{"formula": "tetragonal NbAlPb₂O₆", "sg": "No. 123", "case": "+3.6% biaxial strain parallel to (110)", "xc": "DFT-r2SCAN", "calculated E_gap [eV]": 1.41}